DFT results

- MoN (Pnma), Be impurity, chemical potentials bounded by the elemental phases or spontaneous vacancy formation, competing compounds not considered: RPBE on r2SCAN geometries (remark: not checked against measurements; the perfect host can distort, which makes this less sure; this route is in doubt) equilibrium Ea for interstitial diffusion from the ground-state site, Mo-rich 4.54 eV, equilibrium Ea for interstitial diffusion from the ground-state site, N-rich 4.98 eV
- RuSi (Pm-3m), dissolved Ga, rich limits set by the pure elements or spontaneous vacancies, ignoring other compounds: optB86b-vdW on r2SCAN geometries (remark: not checked against measurements; this route is in doubt) equilibrium Ea for interstitial diffusion from the ground-state site, Ru-rich 7.79 eV, equilibrium Ea for interstitial diffusion from the ground-state site, Si-rich 7.19 eV
- NiSi2 (Fm-3m), dissolved Nb, rich limits set by the pure elements or spontaneous vacancies, ignoring other compounds: PBEsol on r2SCAN geometries (remark: not checked against measurements; this route is in doubt) equilibrium Ea for interstitial diffusion from the ground-state site, Ni-rich 5.30 eV, equilibrium Ea for interstitial diffusion from the ground-state site, Si-rich 5.30 eV